First-principles data

* bare Co(0001), ordered monolayer of the sulfonic acid C6H6O3S (R-SO3H → RSO3* + ½ H2, R = phenyl), 3.81 molecules per nm², 2 per cell: BEEF-vdW on rev-vdW-DF2 geometries (remark: not checked against measurements; uncertain by about 0.2 μB) ΔM$_{spin}$ of the FM slab upon adsorption 0.0 μB per molecule
* Ni(111) (clean surface), ordered monolayer of the carboxylic acid C3H6O2 (R-COOH → RCOO* + ½ H2, R = ethyl), molecular coverage 3.85 nm⁻², 1 per periodic cell: r2SCAN+rVV10 on rev-vdW-DF2 geometries (remark: not checked against measurements; uncertain by about 0.2 μB) ΔM$_{spin}$ of the FM slab upon adsorption 0.2 μB per molecule